Simulation summary

NbZr5CN5 (P4/mmm, no. 123), Ta-on-Nb substitution, 1 in 4
functional: HSE06
density of states within about 0.4 eV of the Fermi level: 0.225 states/eV per atom

ReMoS3Se (Cm, no. 8), 2D sheet, 3 layers
functional: optB86b-vdW
density of states within about 0.2 eV of the Fermi level: 0.503 states/eV per atom

WNb8 (I4/mmm, no. 139)
functional: PET-OMAD-S (machine-learned potential)
bulk modulus: 159 GPa

PtZr4Si (P4/mcc, no. 124)
functional: LDA
density of states within about 0.4 eV of the Fermi level: 1.046 states/eV per atom

Hf4GeC2Bi (P-6m2, no. 187), Sb-on-Ge substitution, 1 in 4
functional: r2SCAN
density of states within about 0.4 eV of the Fermi level: 0.406 states/eV per atom

Ni2NbSi2 (100) (I4/mmm, no. 139), 7.2 Å film
functional: HISS
remark: doubtful: it includes the strain energy of another functional's geometry
surface energy: 2.79 J/m2

P (phosphorus) (Amm2, no. 38), neutral Cu at an interstitial site, 24-atom cell, from the pure elements
functional: rVV10
defect formation energy: 0.23 eV

In6Se3S5 (R3m, no. 160), Al-on-In substitution (next to 4 S), 1 in 12
functional: HSE06
substitution energy: -1.15 eV

ZnCo3 (P4/mmm, no. 123)
functional: r2SCAN
energy of formation: -0.01 eV/atom

Ge2BiSbS2Te3 (Cm, no. 8)
functional: HSE06
computed band gap: 0.74 eV

Bi3AsSe2 (C2/c, no. 15)
functional: PBEsol
density of states within about 0.4 eV of the Fermi level: 0.521 states/eV per atom

MgMnCu2S4 (I-42m)
functional: r2SCAN
volume: 19.3 Å³/atom